We ran r2SCAN + T-matrix and Boltzmann transport on a substitutional Ni dopant (Ni_C) in diamond (carbon) (q = -1, S = 3/2, without phonon–carrier scattering, n_def = 1×10²⁰ cm⁻³) (remark: this method missed its lab check on dopants that give free carriers; leaves out scattering by the defect's spin or reorientation) and found that its average mass-only phonon-defect scattering rate at 4 THz is 0.82 ns⁻¹, its average mass-only phonon-defect scattering rate at 6 THz is 6.3 ns⁻¹, its average mass-only phonon-defect scattering rate at 8 THz is 41 ns⁻¹, its average mass-only phonon-defect scattering rate at 12 THz is 350 ns⁻¹, its average mass-only phonon-defect scattering rate at 16 THz is 87 ns⁻¹ and its average mass-only phonon-defect scattering rate at 24 THz is 74 ns⁻¹.

We ran r2SCAN + T-matrix and Boltzmann transport on In substituting for Si (In_Si) in 4H-silicon carbide (4H structure, h site of the Si sublattice, defect charge -1, 1 × 10^20 defects per cm³, scattering by free carriers omitted) (remark: this method missed its lab check on dopants that give free carriers) and found that its average mass-only phonon-defect scattering rate at 2 THz is 0.87 ns⁻¹, its average mass-only phonon-defect scattering rate at 3 THz is 6.6 ns⁻¹, its average mass-only phonon-defect scattering rate at 4 THz is 45 ns⁻¹, its average mass-only phonon-defect scattering rate at 6 THz is 350 ns⁻¹, its average mass-only phonon-defect scattering rate at 8 THz is 81 ns⁻¹ and its average mass-only phonon-defect scattering rate at 12 THz is 64 ns⁻¹.

When Al substituting for Zn (Al_Zn) in zinc oxide (charge +1, defect conc. 1E20 cm-3, w/o free-carrier scattering) is calculated with r2SCAN + T-matrix and Boltzmann transport (remark: this method missed its lab check on dopants that give free carriers), the average mass-only phonon-defect scattering rate at 1.5 THz is 0.28 ns⁻¹, the average mass-only phonon-defect scattering rate at 2 THz is 0.88 ns⁻¹, the average mass-only phonon-defect scattering rate at 3 THz is 8.3 ns⁻¹ and the average mass-only phonon-defect scattering rate at 4 THz is 22 ns⁻¹.

When F on O's site in alpha-Ga2O3 (R-3c) (charge +1, no free-carrier scattering, 1e20 defects/cm³) is calculated with r2SCAN + T-matrix and Boltzmann transport (remark: this method missed its lab check on dopants that give free carriers), the average mass-only phonon-defect scattering rate at 1.5 THz is 0.00039 ns⁻¹, the average mass-only phonon-defect scattering rate at 2 THz is 0.0012 ns⁻¹, the average mass-only phonon-defect scattering rate at 3 THz is 0.0055 ns⁻¹, the average mass-only phonon-defect scattering rate at 4 THz is 0.015 ns⁻¹, the average mass-only phonon-defect scattering rate at 6 THz is 0.013 ns⁻¹ and the average mass-only phonon-defect scattering rate at 8 THz is 0.69 ns⁻¹.